Simulation summary

Task: estimate the r2SCAN result for a tetragonal Zr2Ni2GeSb(110) slab (I-42d, no. 122) (4.2 Å film).
Answer: γ_surf 1.7 J m⁻²

Q: What does PBEsol give for N substituting for O (site 2 of 4) in CaTiGe2O7 (C2) (1 in 21)?
A: The total spin moment per cell is 1 μ_B and the largest local spin magnetic moment μ_spin is 0.606 μ_B.

Task: estimate the PBEsol result for a monoclinic In2Ti2O7(110) slab (C2/m, no. 12) (5.2 Å film).
Answer: electron affinity (EA) 4.3 eV

Task: estimate the SCAN+rVV10 result for a neutral H vacancy (site 3 of 3) in RbKCaH4 (I4mm) (35-atom cell).
Answer: total spin moment per cell 1 μ_B and largest local spin magnetic moment μ_spin 0.052 μ_B

Task: estimate the HSE06 result for a neutral missing Sc atom (next to 2 As, 3 Bi and 1 P) in monoclinic ordered Sc2P0.5As0.5Bi (P2/m, no. 10) (32-atom cell, from the pure elements) (remark: doubtful: it includes the strain energy of another functional's geometry).
Answer: formation energy E_f 3.6 eV

Q: What does HSE06 give for a tetragonal Co3Si(100) slab (I4/mmm, no. 139) (7.1 Å film)?
A: The net spin moment is 1.2 μB/atom.

Q: What does HSE06 give for the (010) surface of BaCF (C2/m) (6.5 Å film)?
A: The γ_surf is 0.5 J m⁻².

Q: What does MACE-MPA-0 (machine-learned potential) give for a neutral missing Co atom (site 3 of 4) in rhombohedral Mn4Co8GaSi3 (R-3m, no. 166) (48-atom cell, from the pure elements)?
A: The formation energy E_f is 0.8 eV.

Q: What does r2SCAN give for the (11-20) surface of CaPtP (P-6m2) (10.0 Å film)?
A: The work function is 4.1 eV.

Task: estimate the PET-OMAD-S (machine-learned potential) result for CaLaAuZn (F-43m).
Answer: wavenumber of the lowest-lying optical phonon at the Brillouin zone centre (negative if imaginary) 65.67 cm^-1

Task: estimate the HSE06 result for a tetragonal ordered Ba0.8Sr0.2Au(110) slab (P4/mmm, no. 123) (5.5 Å film) (remark: doubtful).
Answer: electronic DOS in a window of about ±0.2 eV centered on the Fermi energy 0.733 states/eV per atom

Q: What does r2SCAN+D3(BJ) give for a rhombohedral KRhSe2(11-20) slab (R3m, no. 160) (5.7 Å film)?
A: The electron affinity (EA) is 3.5 eV.

Q: What does r2SCAN give for a neutral missing Co atom (site 1 of 2) in rhombohedral SrCo4O8 (R-3m, no. 166) (26-atom cell)?
A: The electronic DOS in a window of about ±0.4 eV centered on the Fermi energy is 0.466 states/eV per atom, the spin polarization near EF is -85.32 %, the total spin moment per cell is 7 μ_B and the largest local spin magnetic moment μ_spin is 0.848 μ_B.

Q: What does PBEsol give for a tetragonal SnS(001) slab (P4/nmm, no. 129) (5.7 Å film) (remark: doubtful: the reference from which the result counts may be unsound)?
A: The γ_surf is 0.1 J m⁻².

Task: estimate the SCAN+rVV10 result for a neutral H interstitial in orthorhombic Rh5GaS8 (F222, no. 22) (28-atom cell).
Answer: electronic DOS in a window of about ±0.4 eV centered on the Fermi energy 0.390 states/eV per atom

Task: estimate the PBEsol result for the (010) surface of TiMo2NbC4 (C2/m) (7.7 Å film).
Answer: γ_surf 3.3 J m⁻²